| Formula | Case | Theory | Remark | Minimum energy thermochemically required for the reaction at 0 K [eV] |
|---|---|---|---|---|
| gas-phase dissociative ionization e⁻ + SiF4(py) → SiF4 + pyridine⁺ + 2 e⁻ | py: pyridine | B2GP-PLYP-D3(BJ)//ωB97X-D3(BJ) | not checked against measurements | 9.49 |
| electron-induced cleavage of a free La(OH)2 molecule into neutral La(OH), the OH⁺ fragment ion and 2 outgoing electrons | - | PBE0-D3(BJ)//ωB97X-D3(BJ) | not checked against measurements | 18.07 |
| electron-induced cleavage of a free SiCl(OH)2 molecule into neutral SiCl(OH), the OH⁺ fragment ion and 2 outgoing electrons | - | r²SCAN-D4//ωB97X-D3(BJ) | not checked against measurements | 16.63 |
| the gas-phase dissociative ionization e⁻ + Ga(OH)3 → Ga(OH)2 + OH⁺ + 2 e⁻ | - | r²SCAN-D4//ωB97X-D3(BJ) | not checked against measurements | 17.13 |
| gas-phase dissociative electron attachment e⁻ + MoCp(OMe)2 → MoCp(OMe)⁻ + OCH3 | - | r²SCAN-D4//ωB97X-D3(BJ) | not checked against measurements | 2.83 |
| ion-pair process [MgBr2]2(g) + e⁻ → MgBr2⁺(g) + MgBr2⁻(g) + e⁻ | - | ωB97M-V//ωB97X-D3(BJ) | not checked against measurements | 10.93 |
| gas-phase ion-pair formation e⁻ + Ga(vinyl)3 → Ga(vinyl)2⁺ + C2H3⁻ + e⁻ | - | B2GP-PLYP-D3(BJ)//ωB97X-D3(BJ) | not checked against measurements | 9.04 |
| gas-phase DEA channel ZnH(CH=CH2) + e⁻ → ZnH⁻ + C2H3 | - | B2GP-PLYP-D3(BJ)//ωB97X-D3(BJ) | not checked against measurements | 2.73 |